DFT results

Within r2SCAN, L12 LaTl3 in Pm-3m is found to have a temperature coefficient of resistance (TCR) at room temperature of 0.34 % per K, an electrical resistivity at 77 K of 5.1 μΩ cm, a resistivity of a 8 nm nanowire along the most favorable of the three axes at room temperature of 39 μΩ cm, a current-weighted MFP at room temperature of 6.5 nm, a Drude momentum relaxation time at room temperature of 6.8 fs and an electron thermal conductivity ke at room temperature (WF law) of 33 W m-1 K-1. Within PBEsol with spin–orbit coupling, tetragonal ZrTe₄ in P4/mcc is found to have a temperature coefficient of resistance (TCR) at room temperature of 0.35 % per K, an electrical resistivity at 77 K of 13 μΩ cm, a resistivity of a 8 nm nanowire along the most favorable of the three axes at room temperature of 87 μΩ cm, a current-weighted MFP at room temperature of 7.9 nm, a Drude momentum relaxation time at room temperature of 14 fs and an electron thermal conductivity ke at room temperature (WF law) of 11 W m-1 K-1. Y3SnC in Pm-3m was studied in r2SCAN, where its temperature coefficient of resistance (TCR) at room temperature equals 0.38 % per K, its electrical resistivity at 77 K equals 5.0 μΩ cm, its resistivity of a 8 nm nanowire along the most favorable of the three axes at room temperature equals 68 μΩ cm, its current-weighted MFP at room temperature equals 7.0 nm, its Drude momentum relaxation time at room temperature equals 15 fs and its electron thermal conductivity ke at room temperature (WF law) equals 22 W m-1 K-1. Within PBEsol with spin–orbit coupling, orthorhombic Sn₂Al₂Ba₃ in Immm is found to have a temperature coefficient of resistance (TCR) at room temperature of 0.35 % per K, an electrical resistivity at 77 K of 18 μΩ cm, a current-weighted MFP at room temperature of 5.3 nm, a Drude momentum relaxation time at room temperature of 13 fs, an electron thermal conductivity ke at room temperature (WF law) of 8.2 W m-1 K-1 and a ħω_p of 2.1 eV. Nb5S4 in I4/m was studied in r2SCAN, where its temperature coefficient of resistance (TCR) at room temperature equals 0.37 % per K, its electrical resistivity at 77 K equals 15 μΩ cm, its resistivity of a 8 nm nanowire along the most favorable of the three axes at room temperature equals 90 μΩ cm, its current-weighted MFP at room temperature equals 2.6 nm, its Drude momentum relaxation time at room temperature equals 5.1 fs and its electron thermal conductivity ke at room temperature (WF law) equals 7.2 W m-1 K-1. Within r2SCAN, orthorhombic TiGe in Cmcm is found to have a temperature coefficient of resistance (TCR) at room temperature of 0.38 % per K, an electrical resistivity at 77 K of 4.7 μΩ cm, a resistivity of a 8 nm nanowire along the most favorable of the three axes at room temperature of 53 μΩ cm, a current-weighted MFP at room temperature of 6.4 nm, a Drude momentum relaxation time at room temperature of 16 fs and an electron thermal conductivity ke at room temperature (WF law) of 19 W m-1 K-1. Within r2SCAN, tetragonal InCuPt₂ in P4/mmm is found to have a temperature coefficient of resistance (TCR) at room temperature of 0.35 % per K, an electrical resistivity at 77 K of 1.4 μΩ cm, a resistivity of a 8 nm nanowire along the most favorable of the three axes at room temperature of 17 μΩ cm, a current-weighted MFP at room temperature of 22 nm, a Drude momentum relaxation time at room temperature of 25 fs and an electron thermal conductivity ke at room temperature (WF law) of 100 W m-1 K-1. Within PBEsol with spin–orbit coupling, hexagonal GaHf₂C in P6₃/mmc is found to have a temperature coefficient of resistance (TCR) at room temperature of 0.37 % per K, an electrical resistivity at 77 K of 3.0 μΩ cm, a resistivity of a 8 nm nanowire along the most favorable of the three axes at room temperature of 23 μΩ cm, a current-weighted MFP at room temperature of 11 nm, a Drude momentum relaxation time at room temperature of 17 fs and an electron thermal conductivity ke at room temperature (WF law) of 41 W m-1 K-1. Within r2SCAN, orthorhombic Sc₄YO in Cmcm is found to have a temperature coefficient of resistance (TCR) at room temperature of 0.36 % per K, an electrical resistivity at 77 K of 18 μΩ cm, a resistivity of a 8 nm nanowire along the most favorable of the three axes at room temperature of 87 μΩ cm, a current-weighted MFP at room temperature of 2.2 nm, a Drude momentum relaxation time at room temperature of 8.5 fs and an electron thermal conductivity ke at room temperature (WF law) of 6.5 W m-1 K-1. Within PBEsol with spin–orbit coupling, V4AuGaC2 in P-6m2 is found to have a temperature coefficient of resistance (TCR) at room temperature of 0.43 % per K, an electrical resistivity at 77 K of 1.8 μΩ cm, a resistivity of a 8 nm nanowire along the most favorable of the three axes at room temperature of 26 μΩ cm, a current-weighted MFP at room temperature of 8.5 nm, a Drude momentum relaxation time at room temperature of 23 fs and an electron thermal conductivity ke at room temperature (WF law) of 37 W m-1 K-1. MoRu7 in P-6m2 was studied in r2SCAN, where its temperature coefficient of resistance (TCR) at room temperature equals 0.38 % per K, its electrical resistivity at 77 K equals 1.4 μΩ cm, its resistivity of a 8 nm nanowire along the most favorable of the three axes at room temperature equals 18 μΩ cm, its current-weighted MFP at room temperature equals 7.6 nm, its Drude momentum relaxation time at room temperature equals 9.8 fs and its electron thermal conductivity ke at room temperature (WF law) equals 56 W m-1 K-1. Pd3In in Pm-3m was studied in r2SCAN, where its temperature coefficient of resistance (TCR) at room temperature equals 0.35 % per K, its electrical resistivity at 77 K equals 1.9 μΩ cm, its resistivity of a 8 nm nanowire along the most favorable of the three axes at room temperature equals 24 μΩ cm, its current-weighted MFP at room temperature equals 13 nm, its Drude momentum relaxation time at room temperature equals 17 fs and its electron thermal conductivity ke at room temperature (WF law) equals 74 W m-1 K-1.